Computed values

## lithium orthosilicate (Cmcm)
GGA-PBEsol results
density: 2.459 g/cm^3
average distance from each atom to its closest neighbor: 1.776 Å
unit-cell edge length a: 7.557 Å
cell parameter along the b axis: 7.290 Å
c: 5.876 Å
average nearest-neighbor distance at the 4-coordinate Si site: 1.654 Å
experimental value: Li4SiO4 (orthorhombic): density = 2.33 g/cm³

## La₂PbHfO₆ (R3̄)
GGA-PBEsol results
density: 7.935 g/cm^3
average distance from each atom to its closest neighbor: 2.175 Å
unit-cell edge length a: 6.140 Å
c: 14.60 Å
average nearest-neighbor distance at the 6-coordinate Hf site: 2.079 Å

## ordered Rb₀.₅K₀.₅AlH₄ (Cmmm)
GGA-PBEsol results
density: 2.180 g/cm^3
average distance from each atom to its closest neighbor: 1.899 Å
unit-cell edge length a: 7.104 Å
cell parameter along the b axis: 7.135 Å
c: 5.607 Å
mean first-shell distance at the H site: 1.761 Å

## NbSSe (R3m)
PBE+D3(BJ) results
density: 5.696 g/cm^3
average distance from each atom to its closest neighbor: 2.507 Å
unit-cell edge length a: 3.359 Å
c: 18.25 Å
average nearest-neighbor distance at the 6-coordinate Nb site: 2.531 Å

## La2C3 (I-43d), -1.6% biaxial strain in the (001) plane
GGA-PBE results
density: 6.206 g/cm^3
average distance from each atom to its closest neighbor: 1.862 Å
shortest La–neighbor distance in the first coordination shell: 2.664 Å
longest La–neighbour distance in the first coordination sphere: 3.034 Å
out-of-plane strain ε_⊥ for the (001) orientation: 1.054 %
experimental value: unstrained La2C3 (I-43d): density = 6.079 g/cm³ (X-ray density)

## TiCr2Ga6 (C222)
GGA-PBE results
density: 6.598 g/cm^3
average distance from each atom to its closest neighbor: 2.638 Å
unit-cell edge length a: 4.960 Å
cell parameter along the b axis: 8.577 Å
c: 6.746 Å
mean first-shell distance at the Ga site: 2.904 Å

## Al₂InGa₃N₆ (P31m)
GGA-PBEsol results
density: 5.496 g/cm^3
average distance from each atom to its closest neighbor: 1.931 Å
unit-cell edge length a: 5.569 Å
c: 5.198 Å
average nearest-neighbor distance at the 4-coordinate Al site: 1.885 Å

## NiCo₂Al₂ (P3m1)
LDA results
density: 6.254 g/cm^3
average distance from each atom to its closest neighbor: 2.317 Å
unit-cell edge length a: 3.853 Å
c: 4.760 Å
mean first-shell distance at the Al site: 2.464 Å

## Pd₃Ru (Pm3̄m)
GGA-PBE results
density: 11.73 g/cm^3
average distance from each atom to its closest neighbor: 2.761 Å
unit-cell edge length a: 3.904 Å
average nearest-neighbor distance at the 12-coordinate Ru site: 2.761 Å

## Pt5Co3Al8 (Pmmm)
GGA-PBEsol results
density: 10.72 g/cm^3
average distance from each atom to its closest neighbor: 2.544 Å
unit-cell edge length a: 3.051 Å
cell parameter along the b axis: 5.992 Å
c: 11.59 Å
mean first-shell distance at the Pt site: 2.708 Å

## In₂GaAs₃ (C222₁)
GGA-PBE results
density: 5.264 g/cm^3
average distance from each atom to its closest neighbor: 2.563 Å
unit-cell edge length a: 6.057 Å
cell parameter along the b axis: 18.09 Å
c: 6.037 Å
average nearest-neighbor distance at the 4-coordinate As site: 2.618 Å

## CaCoO₂ (P4/mmm)
GGA-PBEsol results
density: 4.879 g/cm^3
average distance from each atom to its closest neighbor: 2.020 Å
unit-cell edge length a: 3.750 Å
c: 3.170 Å
average nearest-neighbor distance at the 4-coordinate Co site: 1.875 Å

## ordered Ga₀.₂₅Al₀.₇₅As₀.₇₅Sb₀.₂₅ (Imm2)
GGA-PBEsol results
density: 4.225 g/cm^3
average distance from each atom to its closest neighbor: 2.487 Å
unit-cell edge length a: 8.202 Å
cell parameter along the b axis: 8.211 Å
c: 11.61 Å

## Ce₂RuAlO₆ (P4/mmm)
GGA-PBEsol results
density: 7.516 g/cm^3
average distance from each atom to its closest neighbor: 2.034 Å
unit-cell edge length a: 5.400 Å
c: 3.821 Å
average nearest-neighbor distance at the 6-coordinate Ru site: 1.954 Å

## cubic barium titanate (Pm3̄m)
GGA-PBEsol results
density: 6.148 g/cm^3
average distance from each atom to its closest neighbor: 2.154 Å
unit-cell edge length a: 3.979 Å
average nearest-neighbor distance at the 12-coordinate Ba site: 2.813 Å
experimental value: density = 6.02 g/cm³ (cubic), a = 4.031 Å (cubic)

## GeSc2Te4 (I-4m2)
GGA-PBE results
density: 5.461 g/cm^3
average distance from each atom to its closest neighbor: 2.911 Å
unit-cell edge length a: 5.910 Å
c: 11.71 Å
average nearest-neighbor distance at the 6-coordinate Sc site: 2.938 Å